Task: estimate the rev-vdW-DF2//r2SCAN+rVV10 result for the reaction [C4H9S]* + Cu(hfac)2 → hfac* + [C4H9S]Cu(hfac)* (Cu(hfac)2 = bis(hexafluoroacetylacetonato)copper) at a full inhibitor layer of butanethiol (bound by BuSH → C4H9S* + ½ H2; 6.1 per nm²) on Cu (111), bare (1.48 nm² supercell) (remark: not checked against measurements; a higher saddle may lie on the way; a surface atom is drawn up, over an unknown barrier; an inhibitor lifts off the surface, over an unknown barrier; includes a rearrangement of the surface; the top may be a constrained point on the way into the layer).
Answer: transition-state energy (relative to the separated reactants) 1.31 eV

Q: What does optB88-vdW//r2SCAN+rVV10 give for the reaction O-H* + NiCp2 → O-Ni(C5H5)* + CpH (NiCp2 = bis(cyclopentadienyl)nickel) at a full inhibitor layer of (dimethylamino)trimethylsilane (bound by SiMe3(NMe2) + H* → SiC3H9* + C2H7N; 2.8 per nm²), less one molecule per cell, on amorphous SiO2 surface with an OH density of 4.1 nm⁻² (1.45 nm² supercell) (remark: not checked against measurements; one patch of a glass that a learned potential made; the slab has a lower form)?
A: The transition-state energy (relative to the separated reactants) is 0.38 eV, the activation barrier (from the adsorbed state) is 1.29 eV, the shift of the transition-state energy by the inhibitor (inhibited less uninhibited surface, each at its best site) is 0.39 eV, the reaction energy (from the separated reactants to the adsorbed products) is -0.71 eV and the reaction energy (from the separated reactants to the separated products) is 0.48 eV.

Task: estimate the optB88-vdW//r2SCAN+rVV10 result for the reaction CCTBA → Co2(CO)5(C6H10)* + CO* (CCTBA = dicobalt hexacarbonyl tert-butylacetylene) at a full inhibitor layer of butanethiol (bound by BuSH → C4H9S* + ½ H2; 5.6 per nm²) on bare TiN(100) (1.78 nm² cell) (remark: not checked against measurements; from a constrained structure, not a true saddle; the reference layer relaxed to a lower form).
Answer: transition-state energy (relative to the separated reactants) 5.85 eV and shift of the transition-state energy by the inhibitor (inhibited less uninhibited surface, each at its best site) 7.61 eV

Q: What does HSE06-D3(BJ)//r2SCAN+rVV10 give for the reaction O-H* + Hf(NMe2)4 → O-Hf(NMe2)3* + HNMe2 (Hf(NMe2)4 = tetrakis(dimethylamido)hafnium) at a full inhibitor layer of butanoic acid (bound by nPrCOOH + OH* → C4H7O2* + H2O; 5.0 per nm²), less one molecule per cell, on amorphous HfO2 surface with an OH density of 6.7 nm⁻² (1.19 nm² supercell) (remark: not checked against measurements; a surface atom is drawn up, over an unknown barrier; an unconfirmed saddle; one patch of a glass that a learned potential made; the top may be a constrained point on the way into the layer)?
A: The transition-state energy (relative to the separated reactants) is 0.54 eV, the activation barrier (from the adsorbed state) is 1.43 eV and the shift of the transition-state energy by the inhibitor (inhibited less uninhibited surface, each at its best site) is 2.59 eV.

Q: What does rev-vdW-DF2//r2SCAN+rVV10 give for the reaction MoCl5 → MoCl4* + Cl* at a full inhibitor layer of pinacolborane (bound by HBpin + H* → BC6H12O2* + H2; 2.7 per nm²), less one molecule per cell, on amorphous Al2O3 with 7.2 OH per nm² (1.11 nm² cell) (remark: not checked against measurements; from a constrained structure, not a true saddle; one patch of a glass that a learned potential made; the slab has a lower form)?
A: The transition-state energy (relative to the separated reactants) is -0.40 eV, the activation barrier (from the adsorbed state) is 0.67 eV and the shift of the transition-state energy by the inhibitor (inhibited less uninhibited surface, each at its best site) is 1.01 eV.

Task: estimate the r2SCAN+rVV10 result for the reaction Hf(NMe2)4 → C8H23HfN4* + H* (by C-H scission; Hf(NMe2)4 = tetrakis(dimethylamido)hafnium) at a full inhibitor layer of FC6H4NH2 (bound by FC6H4NH2 → C6H5NF* + ½ H2; 2.7 per nm²), less one molecule per cell, on W (110), bare (1.48 nm² supercell) (remark: not checked against measurements).
Answer: transition-state energy (relative to the separated reactants) -1.11 eV, activation barrier (from the adsorbed state) 0.07 eV, shift of the transition-state energy by the inhibitor (inhibited less uninhibited surface, each at its best site) 2.51 eV and reaction energy (from the separated reactants to the adsorbed products) -2.03 eV

Task: estimate the r2SCAN+rVV10 result for the reaction Hf(MeCp)2Me(OMe) → C14H19HfO* + H* (by C-H scission; Hf(MeCp)2Me(OMe) = methoxo(methyl)bis(methylcyclopentadienyl)hafnium) on bare Ru(0001) (1.01 nm² cell) (remark: this method missed its lab check on barriers; crowded by its periodic images; other bonds change too).
Answer: transition-state energy (relative to the separated reactants) -2.33 eV

Task: estimate the rev-vdW-DF2//r2SCAN+rVV10 result for the reaction [C6H5O]* + Ru(EtCp)2 → EtCp* + [C6H5O]Ru(EtCp) (Ru(EtCp)2 = bis(ethylcyclopentadienyl)ruthenium) at a full inhibitor layer of phenol (bound by phenol → C6H5O* + H*; 1.7 per nm²), less one molecule per cell, on amorphous Si3N4, surface groups: 4.3 NH2/nm² + 4.3 NH/nm² (1.16 nm² supercell) (remark: not checked against measurements; from a constrained structure, not a true saddle; its edge-sharing tetrahedra may be unusually reactive; one patch of a glass that a learned potential made; the slab has a lower form).
Answer: transition-state energy (relative to the separated reactants) 4.19 eV and activation barrier (from the adsorbed state) 5.29 eV